Computed values

the gas-phase dissociative electron attachment e⁻ + YCl3(OMe2) → YCl2(OMe2)⁻ (as loosely held pieces) + Cl
functional: r2SCAN-D4//ωB97X-D3(BJ)
remark: not checked against measurements
thermochemical threshold at 0 K: 5.32 eV

PdHf2H2 (I4/mmm), r2SCAN-relaxed structure
functional: r2SCAN + spin-orbit coupling
(ρ₀λ)_a, constant mean free path: 8.92 ×10⁻¹⁶ Ω m²
resistivity–mean free path product for transport along c, constant-λ approximation: 8.72 ×10⁻¹⁶ Ω m²
resistivity-mean free path product ρλ in the constant-λ approximation (from the orientationally averaged conductivity): 8.85 ×10⁻¹⁶ Ω m²

the gas-phase reaction O2 → 2 O
functional: a collision-limit estimate on CCSD(T)//PBE0-D3(BJ) with Lindemann falloff
remark: not checked against measurements; the program warned about an electronic state
log k upper limit (base 10, k in s⁻¹) at 300 °C and 100 Pa N2: -36.2

Cu2O(100) with 5.6 bridging OH/nm² (model of native copper oxide), reaction O-H* + TiCl4 → O-TiCl3* + HCl, cell footprint 1.43 nm²
functional: HSE06-D3(BJ)//r2SCAN+rVV10
remark: r2SCAN+rVV10 missed its lab check on barriers
ΔE‡ relative to the separated reactants: -0.72 eV

(101) surface of α-cristobalite SiO2 with a single-silanol density of 4.9 nm⁻², N atom (in C6H18HfN3OZn; bonded to 2 C and Hf; one of 2 alike) of the adsorbed product of the step Zn-O-H* + Hf(NMe2)4 → Zn-O-Hf(NMe2)3* + HNMe2 (earlier: ZnMe2 binds at O-H and loses Me as CH4, then H2O replaces the grafted group's Me with OH, releasing CH4), at a coverage of 0.61/nm²
functional: HSE06 ΔSCF on r2SCAN+rVV10 geometries
remark: not checked against measurements; the product may have lower forms
N 1s XPS peak shift in binding energy, with N bonded to 2 C and one Hf in vapor-phase Hf(NMe2)4 set to zero: 0.70 eV

InGaZnO4 (amorphous, quench rate = 3 K/ps), Zn atom (bonded to 4 O; 3.96 Å from the defect) at an O vacancy holding one H (charge -1; as H on metal; the missing O was bonded to 3 In; nearest metals In at 1.9 Å, In at 1.9 Å, In at 2.0 Å, Zn at 2.9 Å and Ga at 3.5 Å)
functional: r²SCAN
remark: not checked against measurements; a learned potential made the glass; metals trap two of the electrons, and in HSE06 such forms are almost never as stable as charge +1; includes a lasting rearrangement of the glass; without the cell's charged background, about 0.2 eV higher per unit of positive charge; with the core hole its sign may differ
initial-state contribution to the Zn 1s binding energy shift from the average over Zn atoms in the defect-free film: -0.15 eV
Zn 1s binding energy shift without final-state effects, relative to the same atom in the absence of the defect: 0.13 eV

anatase TiO2 (I41/amd), silver interstitial (Ag_i)
functional: DD-RSH-CAM
remark: a lower state may be missing; this method missed its lab check on levels
zero-phonon transition energy for hole capture by the q = +1 defect: 2.51 eV
relaxation energy for hole capture in charge state +1: 1.12 eV
average phonon energy for hole capture in charge state +1: 68 meV
Huang–Rhys factor (lower bound) for hole capture in the +1 charge state: 16.6
classical hole capture barrier from the configuration coordinate diagram (initial charge +1): 0.43 eV
luminescence band maximum for radiative capture of a hole by the defect with charge +1: 1.39 eV

amorphous In-Ga-Zn oxide (In:Ga:Zn = 10:1:1), O atom (bonded to 4 In; 3.75 Å from the defect) at an O vacancy (charge +2; the missing O was bonded to 4 In; nearest metals In at 2.3 Å, In at 2.4 Å, In at 2.4 Å, In at 2.8 Å and In at 3.4 Å)
functional: HSE06 on r2SCAN geometries
remark: such values missed their lab check; a learned potential made the glass
¹⁷O quadrupole coupling C_Q (eQV_zz/h): 2.38 MHz

indium gallium oxide (amorphous, 1 In per 2 Ga), In atom (bonded to 6 O; 2.12 Å from the defect) at an O vacancy (charge +2; the missing O was bonded to 1 In and 2 Ga; nearest metals Ga at 2.1 Å, In at 2.1 Å, Ga at 2.2 Å, Ga at 2.6 Å and Ga at 3.4 Å)
functional: r²SCAN
remark: such values missed their lab check, which had only other elements; a learned potential made the glass; includes a lasting rearrangement of the glass
¹¹⁵In NQCC (C_Q): -109 MHz
quadrupole asymmetry parameter η: 0.55

the reaction SiCl* + H* → HCl* + Si* on Si-terminated NiSi2(111)
functional: rev-vdW-DF2
remark: not checked against measurements
reaction energy relative to isolated adsorbed species, without coadsorbate interactions: 0.82 eV

gaseous Mo(OH)⁻, anion of: hydroxomolybdenum
functional: ωB97M-V//ωB97X-D3(BJ)
multiplicity of the electronic ground state: 5

a free-standing (011) film of 3 cation layers cut from non-polar orthorhombic (Pbcn) HfO2, indexed on a 4.9 × 5.7 × 5.2 Å cell, bare
functional: r2SCAN+rVV10
remark: not checked against measurements; the film left that phase as it relaxed, and what it became depends on the search
average bond distance in metal layer 1 counting inward from the surface (mean of top and bottom): 2.010 angstrom
average bond distance in metal layer 2 counting inward from the surface (mean of top and bottom): 2.050 angstrom

adsorbate-free Ru(0001), Cl atom (bonded to Si) of intact adsorbed Si(nPr)Cl3, at a coverage of 0.99/nm²
functional: PBEsol ΔSCF on r2SCAN+rVV10 geometries
remark: its lab check passed, but had no case like this; at best metastable, as a reacted form is lower; the hole is probably overscreened in this small cell; a charge-transfer final state, so the main line may lie higher
BE(Cl 2p3/2) relative to the Fermi edge with single-line experimental calibration: 200.44 eV

gaseous MoCl4I, name: tetrachloroiodomolybdenum
functional: binary-encounter-Bethe (BEB) theory on Hartree-Fock orbitals with an ωB97M-V threshold
remark: not checked against measurements; its ionization threshold is unsure; Hartree-Fock's electronic state may differ from DFT's
maximum total electron-impact ionization cross section: 20.3 Å²
incident electron energy at maximum ionization cross section: 69 eV

wurtzite ZnO, tin-vacancy pair (SnZn–VZn), charge +2, spin 1, about Cs symmetry, nucleus: O with 4 Zn at 1.95 to 1.99 Å, 3.0 Å from the atom with the most spin, mean of 2 alike
functional: HSE06
Fermi contact hyperfine coupling a_iso of ¹⁷O: -2.41 MHz
b(¹⁷O) in A∥ = a + 2b: -3.27 MHz
¹⁷O CQ: -0.60 MHz
η: 0.57
Voronoi spin population of the atom: 0.035 electrons
PAW-sphere s spin population of the atom: 0.001 electrons

bare RuAl (110) substrate, Ti atom (bonded to 4 O, and to Ru of the surface) of intact adsorbed Ti(OMe)4, at a coverage of 1.00/nm²
functional: r2SCAN on r2SCAN+rVV10 geometries
Bader charge on Ti in the ground state: 1.92 e
final-state Bader charge of Ti, including the core-hole charge: 1.58 e
change in adsorbate Bader electron population from the ground state to the core-hole state (overestimates electron transfer): 1.12

tetragonal ZrO2, substitutional platinum impurity at the zirconium site (PtZr)
functional: r²SCAN
remark: this charge state isn't settled
minimum Pt–O interatomic distance in charge state +6: 1.89 angstrom
Pt off-site displacement, q = +6: 0.35 angstrom

gaseous VO(NH2)2, name: diamidooxovanadium
functional: ωB97M-V without VV10//ωB97X-D3(BJ)
μ_tot: 3.18 D

(Mg, Si) co-doped layered hexagonal GaN with 12.5% Mg and 12.5% Si on the cation sites, layers held flat, fully relaxed, single Ga36Mg6Si6N48 SQS
functional: LDA
remark: not checked against measurements
total energy relative to the wurtzite structure: 408.3 meV per formula unit

Ga2S3 (monolayer, structure type α-In2Se3), in a form that is polar, but stacked as AbBaC, on the polar form's lattice
functional: r2SCAN+rVV10
remark: not checked against measurements
energy relative to the polar phase: 5.51 meV per 5-atom cell

pair of neutral F and Nb atoms in vacuum, lowest state identified, atoms colliding head-on, vs. initial relative kinetic energy
functional: scalar-relativistic LDA
remark: not checked against measurements
minimum interatomic separation R_min in a collision at 1 eV: 1.340 angstrom
minimum interatomic separation R_min in a collision at 3 eV: 1.303 angstrom
minimum interatomic separation R_min in a collision at 10 eV: 1.210 angstrom
minimum interatomic separation R_min in a collision at 30 eV: 1.059 angstrom
minimum interatomic separation R_min in a collision at 100 eV: 0.847 angstrom
minimum interatomic separation R_min in a collision at 300 eV: 0.657 angstrom

C in place of one Al atom 2.1 Å below the Al/Ni-terminated NiAl(110) surface, C relaxes off the site
functional: rev-vdW-DF2
remark: this method missed its lab check on pure metals; metastable, as a structure with a displaced host atom lies lower; reference state: metastable, as a structure with a displaced host atom lies lower
E_segr from a like site at 4.2 Å depth to this site (negative if exothermic): -0.63 eV

Heusler LuCu2In (Fm-3m), averaged over orientations, single crystal with fully diffuse surfaces
functional: r2SCAN + spin-orbit coupling + a Boltzmann size-effect model
remark: not checked against measurements; its bulk resistivity comes from a calculation that missed its lab check
line resistivity at 295 K (5 nm CD, aspect ratio 1): 42.3 μΩ·cm
line resistivity at 295 K (10 nm CD, aspect ratio 1): 28.1 μΩ·cm
line resistivity at 295 K (20 nm CD, aspect ratio 1): 20.9 μΩ·cm
line resistivity at 295 K (50 nm CD, aspect ratio 1): 16.7 μΩ·cm

HfSi2 (Cmcm), 0.2 at% Hf above stoichiometry
functional: r2SCAN + dilute-defect thermodynamics
remark: this method missed its lab check on diffusion in compounds; a lower path may exist
Ea,eff(V_Hf, ∥b, 300 °C), formation + migration: 8.24 eV
Q_eff for Hf interstitial-mediated diffusion, ∥ b, 300 °C (E_f + Em): 9.44 eV

vacancy of S beside a vacancy of S across the layer in free-standing monolayer 2H-MoS2
functional: r2SCAN+rVV10
remark: not checked against measurements
ΔHf for q = 0 with α-S as the reservoir: 5.84 eV
E^f(q = 0) at the Mo-rich limit: 3.06 eV
E^f(q = 0) at the S-rich limit: 5.84 eV

bare Cu(111), surface Cu atom (bonded to 9 Cu, and to 2 O and Ru of the adsorbate; 0.2 Å below the adsorbate-free surface's top heavy atom) beside the adsorbed product of the step RuO4 → RuO3* + O*, coverage 1.14 per nm²
functional: r2SCAN+rVV10
remark: the product may have lower forms
shortest Cu–Cu bond: 2.36 angstrom
longest Cu–Cu bond length: 2.65 angstrom
distance from Cu to the nearest O atom of the adsorbate: 2.14 angstrom
max. Cu-O bond length (substrate-adsorbate): 2.19 angstrom
copper–ruthenium bond distance to the adsorbate: 2.56 angstrom

OH-terminated amorphous Al2O3 (7.2 OH nm⁻²), MoCl5 adsorbed on a full inhibitor layer of trichloro(propyl)silane (bound by Si(nPr)Cl3 + H* → SiC3H7Cl2* + HCl; 2.7 per nm²), cell footprint 1.11 nm²
functional: optB88-vdW//r2SCAN+rVV10
remark: not checked against measurements; one patch of a glass that a learned potential made; the slab has a lower form
non-dissociative adsorption energy (negative if bound): -1.07 eV

ZrAl3 (I4/mmm), site-exchange disorder, D0_23 structure, long-range order parameter S = 0.49 (1 = ordered, 0 = random)
functional: PBEsol
remark: a cell changed shape, which a film might not allow
RMS atomic displacement from lattice sites: 0.23 angstrom
largest principal strain against the perfect crystal at equal volume (in any cell, uncertain by up to 2 points): 5.2 %

silicon–hydrogen bond cleavage by the OH⁻ ion in water for silicon modeled as a SiH(SiH3)2-H cluster, 3 added explicit waters, c(etchant) = 1 mol/L, along the associative path
functional: PBE0-D3(BJ)/SMD//B3LYP-D4
remark: this method missed its lab check; the change with temperature is unreliable
decadic logarithm of the Eyring–Polanyi rate per bond in s⁻¹ at 80 °C with etchant at 1 mol dm⁻³: 1.6

Si(111) with a full layer of H, one on each top Si atom, etch step F2(g) → F (on a further Si) + F (on the site's own Si), with the surface's Si-Si (the named bond) and Si-Si parted (the first reaction of F2 near the Si-Si back bond of (*Si)2SiF2; once the site has reacted with 1 HF), simulation cell with a 1.15 nm² cross-section parallel to the surface
functional: r2SCAN+rVV10
ΔZPE_ads (before reaction): 0 eV
ZPE correction to the reaction energy (separated reactants → product): 0.07 eV

tetragonal (P42/nmc) ZrO2 with N on 1.56% of the anion sites and F on 1.56% of the anion sites, no applied stress or strain, modeled with a Zr32O62NF cell
functional: HSE06
remark: not checked against measurements
shortest lattice parameter of the pseudocubic cell: 5.080 angstrom
intermediate edge length of the pseudocubic cell: 5.080 angstrom
longest pseudocubic lattice parameter: 5.206 angstrom

zinc-blende InP, vacancy on the indium sublattice (VIn), charge -1, spin 1, about C2v symmetry, nucleus: P with 4 In at 2.56 to 2.57 Å, 4.09 Å from the atom with the most spin, mean of 4 alike
functional: PBEsol on HSE06 geometries
remark: a lower, rearranged state exists; the ground state is unsure; the isotropic part lacks core polarization; in a test radical the isotropic part was over 25% off the all-electron value
³¹P Fermi contact hyperfine constant: 14.3 MHz
axial hyperfine parameter b of phosphorus-31 (with A∥ = a + 2b): 8.41 MHz